First-principles data

| Formula | System | Theory | Remark | Log10 of the rate of crossing the barrier in s⁻¹ (from the gas at 1 Torr, per free site, 25 °C) | Log10 of the rate of crossing the barrier in s⁻¹ (from the gas at 1 Torr, per free site, 250 °C) | Log10 of the rate of crossing the barrier in s⁻¹ (from the gas at 1 Torr, per free site, 600 °C) | Log10 of the rate constant of crossing the barrier in s⁻¹ (from the adsorbed state, 25 °C) | Log10 of the rate constant of crossing the barrier in s⁻¹ (from the adsorbed state, 250 °C) |
|---|---|---|---|---|---|---|---|---|
| low-cristobalite SiO₂(101) surface with 4.9 F per 100 Å² | etch step (*O)3SiF + CF3(g) → (*O)2SiF(CF3) + *O• (CF3• breaking the Si-O back bond, from the Si side), computational cell spanning 1.63 nm² in the surface plane | transition-state theory on HSE06-D3(BJ)//r²SCAN+rVV10 with a ωB97M-V cluster correction | r2SCAN+rVV10 missed its lab check on barriers; a lower path may exist; semilocal DFT tends to lower or remove radicals' barriers | -41.5 | -22.9 | -12.7 | -33.2 | -14.0 |